First-principles data

| crystal | space group | system | functional | remark | surface energy γ [J m-2] |
|---|---|---|---|---|---|
| HfCu2In | Fm-3m | (110) surface, 4.5 Å film | DFT-LDA | doubtful: it includes the strain energy of another functional's geometry | 1.67 |
| BaIn₂PtRh (100) | P4/nmm | 9.3 Å slab | HSE06 hybrid DFT | doubtful: it includes the strain energy of another functional's geometry | 0.84 |
| rutile VO2 | P42/mnm | (110) surface, 12.8 Å film | r2SCAN meta-GGA | - | 0.34 |
| CoNi2Cu | R-3m | (11-20) surface, 4.9 Å film | r2SCAN+rVV10 | - | 2.67 |
| Ga₅MnSc₆ (001) | Immm | 13.9 Å slab | HISS | doubtful: it includes the strain energy of another functional's geometry | 1.32 |
| Co₂GePSr (100) | I4mm | 3.8 Å slab | r2SCAN+rVV10 | doubtful: it includes the strain energy of another functional's geometry | 1.59 |
| ThPo2Br2 | C2/m | (001) surface, 20.2 Å film | GGA-PBEsol | - | 0.08 |
| Au₂SnSr₃ (110) | P4/mmm | 10.7 Å slab | r2SCAN meta-GGA | - | 0.57 |
| ordered WGe₀.₅Si₁.₅ (010) | Immm | 4.0 Å slab | SevenNet-l3i5 (machine-learned potential) | - | 0.98 |
| BeCu2Br4 | I-42m | (100) surface, 11.2 Å film | PET-MAD-S 1.6 (machine-learned potential) | - | 0.15 |
| CrO₄Sr (001) | I4₁/a | 12.3 Å slab | r2SCAN+rVV10 | - | 0.61 |
| TaRuFeAl | F-43m | (110) surface, 17.0 Å film | r2SCAN meta-GGA | doubtful: the cells may be in different spin or electronic states, so their differences needn't come from the stated change | 3.04 |
| Tl2HfSe3 | P21/m | (010) surface, 4.0 Å film | GGA-PBEsol | - | 0.29 |
| Mg₂NSc₆ (111) | Fm-3m | 15.7 Å slab | GGA-PBEsol | - | 1.26 |
| Hg₂U (10-10) | P6/mmm | 13.2 Å slab | WC | doubtful: it includes the strain energy of another functional's geometry | 1.14 |
| FLaSe (11-20) | P6₃/mmc | 6.3 Å slab | GGA-PBEsol | - | 0.88 |
| CuSiY (11-20) | P6₃/mmc | 10.2 Å slab | r2SCAN+D3(BJ)-ATM | - | 1.92 |
| Pt3Pd | P63/mmc | (10-10) surface, 9.4 Å film | DFT-LDA | doubtful: it includes the strain energy of another functional's geometry | 1.66 |
| CNNb₂ (110) | Cmc2₁ | 8.2 Å slab | DFT-LDA | doubtful: it includes the strain energy of another functional's geometry | 3.07 |
| Ni2B | Fm-3m | (311) surface, 8.7 Å film | r2SCAN+rVV10 | - | 3.01 |
| Al₇Ca₃Mg₂ (100) | C2/m | 9.2 Å slab | HSE06 hybrid DFT | doubtful: it includes the strain energy of another functional's geometry | 0.86 |
| S₃Sc₂ (010) | C2/c | 21.7 Å slab | N12 | doubtful: it includes the strain energy of another functional's geometry | 0.36 |
| Zr3Ir2NiZnAl2 | Amm2 | (010) surface, 12.2 Å film | MACE-MPA-0 (machine-learned potential) | - | 1.99 |
| MnCo2 | Cmcm | (001) surface, 3.9 Å film | PBEsol+SOC | - | 2.98 |